Formula	Space group	Functional	Calculated band gap Eg [eV]	measured
tin(IV) oxide	C2/m	PBEsol	1.74	SnO2 (rutile, P42/mnm): band gap = 3.5 eV
RbBiOTe	R3m	HSE06	1.73	-